We ran transition-state theory on optB88-vdW//r2SCAN+rVV10 on the reaction [C5H4N]* + HfCl4 → Cl* + [C5H4N]HfCl3* at a full inhibitor layer of pyridine (bound by pyridine → C5H4N* + ½ H2; 4.6 per nm²) on clean Mo(110) surface (1.54 nm² cell, gas at 10 Pa) (remark: not checked against measurements; with estimated vibrations) and found that its Arrhenius activation energy of the reaction from the adsorbed state at 250 °C is 1.13 eV, its log10 of the rate constant from the adsorbed state in s⁻¹ at 250 °C is 2.2, its common logarithm of the rate coefficient for the reverse process (per second) at 250 °C is 5.6 and its log10 of forward reaction events per site per second at 250 °C, disregarding the reverse reaction is -7.2.

When the reaction N-H* + TaCl5 → N-TaCl4* + HCl on amorphous Si3N4 surface with 4.3 NH2 nm⁻² and 4.3 NH nm⁻² (1.16 nm² cell, gas at 10 Pa) is calculated with transition-state theory on r2SCAN+rVV10 (remark: this method missed its lab check on sticking probabilities; includes a surface proton's move; its edge-sharing tetrahedra may be unusually reactive; one patch of a glass that a learned potential made; the slab has a lower form), the Arrhenius activation energy of the reaction from the adsorbed state at 250 °C is 0.88 eV, the log10 of the frequency factor for reaction of the adsorbed molecule in s⁻¹ at 250 °C is 12.8 and the log10 of the rate constant from the adsorbed state in s⁻¹ at 250 °C is 4.3.

We ran transition-state theory on r2SCAN+rVV10 on the reaction O-H* + HfCp2Me2 → O-Hf(C5H5)2Me* + CH4 (HfCp2Me2 = bis(cyclopentadienyl)dimethylhafnium) on a-Al2O3 with a surface OH coverage of 7.2 per nm² (1.11 nm² cell, gas at 10 Pa) (remark: this method missed its lab check on sticking probabilities; includes a surface proton's move; one patch of a glass that a learned potential made; the slab has a lower form) and found that its Arrhenius activation energy of the reaction from the adsorbed state at 250 °C is 0.17 eV, its log10 of the frequency factor for reaction of the adsorbed molecule in s⁻¹ at 250 °C is 13.0 and its log10 of the rate constant from the adsorbed state in s⁻¹ at 250 °C is 11.4.

We ran transition-state theory on ωB97M-V//r2SCAN+rVV10 on the reaction O-H* + Hf(MeCp)2Me2 → O-Hf(MeCp)2Me* + CH4 (Hf(MeCp)2Me2 = dimethylbis(methylcyclopentadienyl)hafnium) at a full inhibitor layer of (dimethylamino)trimethylsilane (bound by SiMe3(NMe2) + H* → SiC3H9* + C2H7N; 2.8 per nm²) on amorphous SiO2 with 4.1 OH per nm² (1.45 nm² cell, gas at 10 Pa) (remark: not checked against measurements; from a constrained structure, not a true saddle; one patch of a glass that a learned potential made; the slab has a lower form; with estimated vibrations) and found that its Arrhenius activation energy of the reaction from the adsorbed state at 250 °C is 2.22 eV, its log10 of the rate constant from the adsorbed state in s⁻¹ at 250 °C is -9.2 and its decadic logarithm of the reaction probability per incident molecule at 250 °C is -21.5.